DFT results

| Formula | System | Theory | Result |
|---|---|---|---|
| CH3OH adsorbate on Ru(0001) predosed with 0.6 p-cymene per square nanometre | 1.59 nm² cell, cymene: p-cymene | rev-vdW-DF2 | net adsorbate charge (Bader partitioning of the electron density) 0.00 e; adsorbate-induced work function change -0.31 eV; ω_max of the adsorbate (harmonic) 3458 cm⁻¹ |
| C2H5 adsorbed on I-precovered Ir(111) with 4.8 I atoms per nm² | slab cell with a surface area of 1.03 nm² | rev-vdW-DF2 | net adsorbate charge (Bader partitioning of the electron density) -0.15 e; adsorbate-induced work function change 0.00 eV; ω_max of the adsorbate (harmonic) 3019 cm⁻¹ |
| Hf(HN(CH3)2)CpN adsorbed on Hf/N-terminated HfN(100) | - | rev-vdW-DF2 | net adsorbate charge (Bader partitioning of the electron density) -0.38 e; adsorption-induced work function shift Δφ for a surface area of 1.54 nm² per adsorbate -0.27 eV; ω_max of the adsorbate (harmonic) 3155 cm⁻¹ |
| CH2CHCH adsorbed on Rh(100) | - | rev-vdW-DF2 | net adsorbate charge (Bader partitioning of the electron density) -0.29 e; adsorption-induced work function shift Δφ for a surface area of 1.16 nm² per adsorbate -0.48 eV; ω_max of the adsorbate (harmonic) 3016 cm⁻¹ |
| CoCp(CO)2 adsorbed on bare InP(110) | 0.68 intact molecules per nm² | r²SCAN+rVV10 | Bader net charge on the adsorbed molecule or its fragments 0.14 e; vacuum energy level shift on adsorption -0.98 eV |
| Ni(acac)2 adsorbed on Ni/Si-terminated NiSi(111) precovered with 2.6 H per nm² | 1.54 nm² cell, acac: acetylacetonate | rev-vdW-DF2 | net adsorbate charge (Bader partitioning of the electron density) -2.71 e |
| Ta(NtBu)(NEt2)3 adsorbed on bare hexagonal La2O3(0001) | 0.62 intact molecules per nm² | r²SCAN+rVV10 | Bader net charge on the adsorbed molecule or its fragments -0.18 e; vacuum energy level shift on adsorption -0.38 eV |
| NO(ads) on CO-precovered Mo(110) with a CO areal density of 10.7 × 10^14 cm⁻² | slab cell with a surface area of 1.12 nm² | rev-vdW-DF2 | net adsorbate charge (Bader partitioning of the electron density) -1.28 e; adsorbate-induced work function change 0.15 eV; ω_max of the adsorbate (harmonic) 795 cm⁻¹ |